a free-standing (100) film of 6 cation layers cut from antipolar orthorhombic (Pbca) ZrO2 (indexed on a 10.1 × 5.3 × 5.1 Å cell, with 1 × (3 O replaced by 2 N) on each face per 27 Å² cell) was studied in r2SCAN+rVV10 (remark: not checked against measurements), where its surface stress σ$_{s}$ parallel to the 5.08 Å side of the cell (+ tensile, − compressive) equals -5.46 N/m, its in-plane surface stress normal to the 5.08 Å lattice vector (positive = tensile) equals -4.28 N/m and its magnitude of the surface stress f$_{xy}$ (x along the 5.08 Å cell edge) equals 2.94 N/m.